DFT results

Compound	System	Method	Remark	¹¹⁵In quadrupolar coupling constant C_Q [MHz]
amorphous InGaZnO4 (cooled at 3 K/ps)	In atom (bonded to 6 O at 2.09 to 2.34 Å), defect-free, quenched sample 5	HSE06 on r2SCAN geometries	such values missed their lab check, which had only other elements; a learned potential made the glass; the sign means little, as η is near 1	-114